First-principles data

| Formula | Case | Method | Remark | Transition-state energy (relative to the separated reactants) [eV] | Activation barrier (from the adsorbed state) [eV] |
|---|---|---|---|---|---|
| bare (110) face of tungsten | reaction [C4H9S]* + SiH(NMe2)3 → NMe2* + [C4H9S]SiH(NMe2)2 (SiH(NMe2)3 = tris(dimethylamino)silane) at a full inhibitor layer of butanethiol (bound by BuSH → C4H9S* + ½ H2; 6.1 per nm²), less one molecule per cell,, 1.48 nm² cell | r2SCAN+rVV10 | not checked against measurements; from a constrained structure, not a true saddle; the reference layer relaxed to a lower form | 3.87 | 4.40 |